DFT results

formula, system, method, remark, result
a-In-Ga-O (cation ratio In:Ga = 2:1), "O atom (bonded to 3 In and 1 Ga; 2.40 Å from the defect) at interstitial H (charge -1; as H on metal; nearest metals Ga at 1.7 Å, In at 1.9 Å, Ga at 3.0 Å, In at 3.2 Å and In at 3.4 Å)", r2SCAN, such values missed their lab check; a learned potential made the glass; the structure isn't a minimum in HSE06; usually not the lowest form at this charge, ¹⁷O QCC (C_Q) -2.28 MHz; ηQ 0.60
non-crystalline In–Ga–Zn oxide with [In]:[Ga]:[Zn] = 4:1:1, "O atom (bonded to 2 In and 2 Ga; 2.82 Å from the defect) at interstitial H (charge -1; as H on metal; nearest metals Zn at 1.8 Å, In at 1.8 Å, Zn at 3.2 Å, Ga at 3.4 Å and Ga at 3.7 Å)", LAK on r2SCAN geometries, such values missed their lab check; a learned potential made the glass; usually not the lowest form at this charge; includes a lasting rearrangement of the glass, ¹⁷O QCC (C_Q) -3.60 MHz